Mo on In's site next to interstitial F in bixbyite In2O3 (Ia-3) (charge +1, spin 1/2, on the In site with 6 O at a mean 2.19 Å, about C1 symmetry, nucleus: In with 6 O at 2.17 to 2.31 Å, 3.75 Å from the atom with the most spin) was studied in HSE06 (remark: the isotropic part lacks core polarization), where its principal ¹¹⁵In hyperfine coupling constant of smallest magnitude equals 49.2 MHz, its A(¹¹⁵In) principal value (second largest in magnitude) equals 49.5 MHz and its largest-magnitude principal component of the indium-115 hyperfine interaction equals 58.1 MHz.